Computed values

hydrogen-covered silicon (001)-2×1 surface containing nonrebonded SB steps, reaction SnCl4(g) + H* → SnCl3* + HCl(g) (exchange with a surface group; the two bonds swap partners) at a surface Si atom at a step's edge, surface supercell of 4.73 nm² by transition-state theory on rev-vdW-DF2//r2SCAN+rVV10 (remark: not checked against measurements) => log10 of the number of barrier crossings per second per free site from the gas at 1 Torr, 400 °C -6.5, log10 of the number of barrier crossings per second per free site from the gas at 1 Torr, 600 °C -4.4, log10 of the number of barrier crossings per second per free site from the gas at 1 Torr, 800 °C -3.1, log10 of the number of barrier crossings per second per free site from the gas at 1 Torr, 1000 °C -2.1, log10 of the rate coefficient in s⁻¹ for crossing the barrier out of the adsorbed state at 400 °C 2.4, log10 of the rate coefficient in s⁻¹ for crossing the barrier out of the adsorbed state at 600 °C 4.9
Ge(100)-(2×1), with one OH and one H on each dimer, and every OH on the same side of the row, band of the O-H stretch of OH bonded to Ge (4 modes per cell) at the reacting site before the step O-H* + HfCl4 → O-HfCl3* + HCl, 1.3 nm² cell by rev-vdW-DF2 => intensity-weighted centroid of the harmonic frequencies 3621 cm-1
the gas-phase dissociative ionization e⁻ + SiHF2 → SiF2 + H⁺ + 2 e⁻ by CCSD(T)//ωB97X-D3(BJ) (remark: not checked against measurements) => Eth (thermochemical, 0 K) 15.33 eV
ε-Ti₂N [P4₂/mnm, No. 136], relaxed using the r2SCAN functional by LAK + Boltzmann transport with a constant mean free path (remark: not checked against measurements) => three-axis average of the transverse orbital MR at a field-mean free path product of 100 T nm 1.2 %, three-axis average of the transverse orbital MR at a field-mean free path product of 1000 T nm 37 %, longitudinal orbital MR (three-axis average, field × mean free path = 100 T nm) 0.62 %, longitudinal orbital MR (three-axis average, field × mean free path = 1000 T nm) 20 %
gas-phase reaction ReO3Me + H2O → ReO3(OH) + CH4 by transition-state theory on ωB97M-V//PBE0-D3(BJ) (remark: not checked against measurements; the barrier from the reactants' complex may be much higher) => log10 k_eff (s⁻¹) per molecule at 100 Pa co-reactant pressure and 200 °C -15.0, log10 k_eff (s⁻¹) per molecule at 100 Pa co-reactant pressure and 300 °C -11.9, log10 k_eff (s⁻¹) per molecule at 100 Pa co-reactant pressure and 400 °C -9.7
wurtzite ZnO [P63mc], Ti migration by the vacancy mechanism, path: the lowest for long-range travel within one plane, on Zn's site, paired with a vacancy of Zn, charge 0 by GGA-PBEsol (remark: not checked against measurements) => migration barrier Em 1.37 eV
gas-phase formation of Cl⁻ and SnCl(NH₃) from the loosely held adduct SnCl₂(NH₃)⁻ by ωB97M-V//ωB97X-D3(BJ) (remark: not checked against measurements) => dissociation energy (T = 0 K) 1.54 eV
zinc-blende InAs [F-43m], Mg on In's site, charge -1, no free-carrier scattering, 1e20 defects/cm³ by r2SCAN + T-matrix and Boltzmann transport (remark: this method missed its lab check on dopants that give free carriers; the change in the bonds probably reaches beyond the atoms calculated; the host's gap nearly or wholly closes in this functional) => lattice thermal conductivity κL at room temperature in the mass-only approximation for defect scattering 19.3 W m⁻¹ K⁻¹
a-InGaZnO₄ (low density, 5.53 g/cc), Ga atom (bonded to 4 O; 3.60 Å from the defect) at an O vacancy (charge +2; the missing O was bonded to 2 In and 2 Zn; nearest metals In at 2.0 Å, Zn at 2.5 Å, In at 2.6 Å, Zn at 3.1 Å and Zn at 3.3 Å) by r2SCAN meta-GGA (remark: not checked against measurements; a learned potential made the glass; includes a lasting rearrangement of the glass; without the cell's charged background, about 0.2 eV higher per unit of positive charge; with the core hole its sign may differ) => Ga 1s binding energy shift without final-state effects, relative to the Ga average in the defect-free film 0.14 eV, Ga 1s binding energy shift without final-state effects, relative to the same atom in the absence of the defect 0.34 eV
bond-breaking step that turns adsorbed CH₃CH₂CH₃ into adsorbed CH₃CHCH₃ plus hydrogen adatom on Ni/Si-terminated NiSi(111) by RPBE//rev-vdW-DF2 (remark: not checked against measurements) => reaction energy with each species adsorbed separately -0.62 eV
bare rutile SnO2(110), ordered monolayer of the thiol C18H38S (R-SH → RS* + H*, R = octadecyl, H* on a surface anion) by r2SCAN+rVV10 on rev-vdW-DF2 geometries (remark: not checked against measurements; sensitive to the slab's thickness; a small difference, which magnifies errors) => incremental reaction energy per added molecule (2.33 → 3.11 nm⁻², negative if exothermic) -3.1 eV
an isolated pair of neutral P and Re atoms, lowest electronic state found, head-on collision, by centre-of-mass energy by scalar-relativistic r2SCAN (remark: not checked against measurements; lacks spin-orbit coupling, which matters here) => classical turning point at 1 eV 1.659 Å, classical turning point at 3 eV 1.606 Å, classical turning point at 10 eV 1.481 Å, classical turning point at 30 eV 1.297 Å, classical turning point at 100 eV 1.039 Å, classical turning point at 300 eV 0.809 Å
amorphous indium gallium zinc oxide with an atomic ratio of In:Ga:Zn = 10:1:1, O atom (bonded to 2 In and 1 Zn; 2.99 Å from the defect) at interstitial H (charge -1; as H on metal; nearest metals In at 1.8 Å, In at 1.9 Å, Ga at 3.1 Å, Ga at 3.3 Å and In at 3.3 Å) by r2SCAN meta-GGA (remark: not checked against measurements; a learned potential made the glass; usually not the lowest form at this charge; includes a lasting rearrangement of the glass; without the cell's charged background, about 0.2 eV higher per unit of positive charge; with the core hole its sign may differ) => O 1s binding energy shift without final-state effects, relative to the O average in the defect-free film -0.58 eV, O 1s binding energy shift without final-state effects, relative to the same atom in the absence of the defect 0.01 eV
the gas-phase dissociative ionization e⁻ + RuH(CO) → RuH⁺ + CO + 2 e⁻ by PBE0-D3(BJ)//ωB97X-D3(BJ) (remark: not checked against measurements; a ground state's spin is unsure) => Eth (thermochemical, 0 K) 10.53 eV
InAs (F-43m) with Zn on 3.7% of the In sites (6.6×10²⁰ cm⁻³), periodic array of neutral dopants, at the undoped r2SCAN+rVV10 lattice, no spin-orbit coupling by TASK on r2SCAN geometries (remark: the same calculation in HSE06 missed its lab check) => calculated band-gap change ΔEg for jellium hole doping of the pure host to the same carrier concentration 0.014 eV, shift of the absorption edge to higher energy in the dopant-free host with the same number of holes in jellium 0.416 eV, m*h,opt of the undoped host at matched carrier density with jellium compensation 0.467 m0, unscreened plasmon energy of the undoped host at matched hole density in a homogeneous neutralizing background 1.39 eV
a Si dangling bond (backed by three O) near the interface of SiO2 on Si(001) (model 2), 2.6 Å into the amorphous SiO2 from interface 1, total charge +1, reaction: Si-H + H on an anion → bare Si + H2 by r2SCAN + transition-state theory with a kT/h prefactor (remark: one path at one site in one model; the same calculation in HSE06 missed its lab check) => log10(k_reverse [s⁻¹]) at 125 °C, incl. ZPE 10.3, log10(k_reverse [s⁻¹]) at 400 °C, incl. ZPE 11.6
As on S's site in free-standing monolayer 2H-MoS2 by HSE06 hybrid DFT => stable charge state at midgap Fermi level -1 e, highest thermodynamically stable charge state 0.00 e, most negative stable charge state -1 e
isolated neutral K–Bi diatomic system, state: lowest found, energy reference: free atoms by scalar-relativistic MP2 (remark: not checked against measurements) => energy relative to the separated atoms at R = 0.4 Å 4239.6 eV, energy relative to the separated atoms at R = 0.45 Å 3015.6 eV, energy relative to the separated atoms at R = 0.5 Å 2210.0 eV, energy relative to the separated atoms at R = 0.6 Å 1269.4 eV, energy relative to the separated atoms at R = 0.7 Å 754.0 eV, energy relative to the separated atoms at R = 0.8 Å 465.9 eV
polar orthorhombic Hf₀.₅Zr₀.₅O₂ (space group Pca2_1) with 12.5% of the cations replaced by Sc and 12.5% by Nb, fully relaxed, one Hf₁₂Zr₁₂Sc₄Nb₄O₆₄ special quasirandom structure (SQS), single-domain, x_1 along the long axis and x_3 along P, with P referenced to fluorite by HSE06 hybrid DFT (remark: not checked against measurements) => elastic constant C44 89 GPa, elastic constant C55 77 GPa, elastic constant C66 120 GPa
amorphous In-Zn-O with In:Zn = 1:3, O atom (bonded to 1 In and 3 Zn; 3.47 Å from the defect) at an O vacancy holding one H (charge +1; as H on metal; the missing O was bonded to 1 In and 3 Zn; nearest metals Zn at 1.9 Å, Zn at 1.9 Å, Zn at 2.5 Å, In at 2.7 Å and In at 3.3 Å) by LAK on r2SCAN geometries (remark: such values missed their lab check; a learned potential made the glass; the structure isn't a minimum in HSE06) => NQCC C_Q for ¹⁷O -1.63 MHz
substrate-free HfO₂ film with a thickness of 16 cation layers, cut parallel to the (011) plane of the polar Pca21 crystal, polar c axis, bare surfaces, positive and negative faces defined by the polarization before relaxation by r2SCAN+rVV10 (remark: this method missed its lab check; the film left that phase as it relaxed, and what it became depends on the search; the phase may yet survive in DFT; a lower form may have been missed) => bulk-referenced out-of-plane strain between cation planes 7 and 8 (labeled from the face with positive bound polarization charge) -24.1 %, bulk-referenced out-of-plane strain between cation planes 8 and 9 (labeled from the face with positive bound polarization charge) 30.9 %, bulk-referenced out-of-plane strain between cation planes 9 and 10 (labeled from the face with positive bound polarization charge) -24.2 %, bulk-referenced out-of-plane strain between cation planes 10 and 11 (labeled from the face with positive bound polarization charge) 31.5 %, bulk-referenced out-of-plane strain between cation planes 11 and 12 (labeled from the face with positive bound polarization charge) -25.1 %, bulk-referenced out-of-plane strain between cation planes 12 and 13 (labeled from the face with positive bound polarization charge) 33.4 %
the gas-phase dissociative ionization e⁻ + TiF(OH)2 → TiF(OH)⁺ + OH + 2 e⁻ by PBE0-D3(BJ)//ωB97X-D3(BJ) (remark: not checked against measurements) => Eth (thermochemical, 0 K) 12.31 eV
gaseous SnCl3(NCO)⁻, doublet, anion of: trichloro(isocyanato)tin by ωB97X-D3(BJ) => maximum Cl-Sn-N angle 99 °
gas-phase reaction MoOCl4 → MoCl4 + O by a collision-limit estimate on r2SCAN-D4//PBE0-D3(BJ) (remark: not checked against measurements) => log10(k∞,max/s⁻¹) at 200 °C -35.9, log10(k∞,max/s⁻¹) at 300 °C -26.6, log10(k∞,max/s⁻¹) at 400 °C -20.0
reaction Mo((CH3)3CNH)(NH)* → Mo((CH3)3CN)(NH)* + H* on Mo/N-terminated β-Mo2N(001) by harmonic transition-state theory on rev-vdW-DF2 (remark: this method missed its lab check on barriers; the program warned about an electronic state; the barrier may be too low, as DFT didn't follow the whole path) => log10 of the backward rate constant in site⁻¹ s⁻¹ at 300 °C and unit coverages 2.0
COH* -> CO* + H* on RhSi(011) with the MnP structure, Si-terminated, in the b < a < c setting by optB88-vdW//rev-vdW-DF2 (remark: not checked against measurements) => reaction energy with each species adsorbed separately -1.47 eV
p(2×1)-O/Mo(110) (0.5 ML, threefold hollow), O atom (in C2H5O; bonded to C, and to 3 Mo of the surface) of reacted SiMe3(OEt) (split into C3H9Si (on O) and C2H5O (on Mo)), adsorbate coverage of 0.89 per nm² by r2SCAN on r2SCAN+rVV10 geometries (remark: other products may be lower) => net Bader charge of the oxygen atom in the ground state -1.16 e, Bader charge on core-ionised O, counting the hole's positive charge -0.75 e, Bader electrons gained by the adsorbate upon core-hole creation (overestimates the charge transfer) 0.49
reaction of NH₂OH, via its O atom, with the Ta₂O₅ cluster model TaO(OH)₂-OTaO(OH)₂ that breaks the Ta–O bond in aqueous solution, plus 3 explicit H2O, etchant conc. 1 M, route beginning with attachment of the incoming group to the metal by ωB97M-V/C-PCM//B3LYP-D4 (remark: this method missed its lab check; the metal has fewer neighbors than in many solids, so may react far more easily than its film; the metal may hold too few waters; ωB97M-V's barriers on metals are below measured ones; forms with a further bridge, which can be much lower, were left out) => overall free-energy barrier ΔG‡ (25 °C, largest climb from the reactants or any earlier minimum) 76.9 kJ/mol, log10(k_Eyring/s⁻¹) per bond at 25 °C with 1 mol/L etchant -0.7
gas-phase reaction B(OH)2 → B(OH) + OH by a collision-limit estimate on CCSD(T)//PBE0-D3(BJ) (remark: not checked against measurements) => log10(k∞,max/s⁻¹) at 200 °C -26.4, log10(k∞,max/s⁻¹) at 300 °C -18.7, log10(k∞,max/s⁻¹) at 400 °C -13.3
hydroxylated α-cristobalite SiO₂(101) (single silanols, 4.9 OH/nm²), Zr atom (in Cl2H2NZr; bonded to N and 2 Cl, and to 2 O of the surface) of the adsorbed product of the step O-ZrCl3* + NH3 → O-ZrCl2(NH2)* + HCl (earlier: ZrCl4 binds at O-H and loses Cl as HCl), adsorbate coverage of 0.61 per nm² by PBEsol ΔSCF on r2SCAN+rVV10 geometries (remark: its lab check passed, but had no case like this; its calibration, in a metal, may not carry over; the product may have lower forms; less sure for a transition metal in a compound) => binding energy Eb of the zirconium 3d5/2 level with respect to the vacuum level of the surface without adsorbates (calibrated to one measured line) 187.81 eV
gas-phase encounter complex of HfI₄ and Si(CH₃)(OSiH₃)₃ leading to Hf(CH₃)I₃ and SiI(OSiH₃)₃, singlet; second reactant: a molecular model of a methyl; surface modeled: a low-k organosilicate by r2SCAN-D4//ωB97X-D3(BJ) (remark: not checked against measurements) => enthalpy minus the summed enthalpies of the isolated reactants, all at 298 K -11.9 kJ/mol
surface decomposition of CH₃CHCH* to CH₃CCH* + H* on the Al termination of RuAl(100) by harmonic transition-state theory on r2SCAN+rVV10//rev-vdW-DF2 (remark: the same calculation in rev-vdW-DF2 missed its lab check on barriers) => lg(k_fwd/s⁻¹) at 200 °C 1.3, lg(k_fwd/s⁻¹) at 300 °C 3.1, lg(k_fwd/s⁻¹) at 400 °C 4.3